* ZnCdBi4O12 [Pm], -0.8% biaxial strain in the (100) plane: PBE longest Zn–X distance (X = first-shell neighbor) 2.270 Å, lattice strain perpendicular to the (100) planes 0.651 %